When neutral interstitial Ti (Ti_i) in Ti2Ge (space group #129) (24 atoms per supercell) is calculated with HSE06, the N(E) within ~0.4 eV of EF is 0.642 states/eV per atom.

When Ti4Al (space group #15) is calculated with HSE06 (remark: doubtful: the average over energy may be far from the value at the Fermi level itself, and can even change the other way), the N(E) within ~0.4 eV of EF is 0.781 states/eV per atom.

When ordered NbWS1.5Se2.5 (space group #6) is calculated with HISS, the N(E) within ~0.4 eV of EF is 0.280 states/eV per atom.

When PtBiAs (space group #198) is calculated with PBEsol, the N(E) within ~0.4 eV of EF is 0.261 states/eV per atom.

We ran PBEsol on a Cr substitutional on Mn (CrMn) in L21 MnRh2Al (1 in every 8 substituted) and found that its N(E) within ~0.4 eV of EF is 0.588 states/eV per atom, its spin polarization near the Fermi level is 80.59 %, its M_tot per cell is 31.35 Bohr magnetons and its maximum local spin moment is 3.456 Bohr magnetons.

When a neutral Ga vacancy defect (VGa) (site 4 of 4) in Ga2Al2N3As (space group #8) (32 atoms per supercell) is calculated with HSE06, the N(E) within ~0.4 eV of EF is 0.029 states/eV per atom.

When a Hf substitutional on Zr (HfZr) (13-fold site) in Zr6CoSn2 (space group #189) (1 in every 18 substituted) is calculated with HSE06, the N(E) within ~0.4 eV of EF is 0.742 states/eV per atom.

We ran r2SCAN on Hf3Ti2VN6 (space group #156) and found that its N(E) within ~0.4 eV of EF is 0.449 states/eV per atom.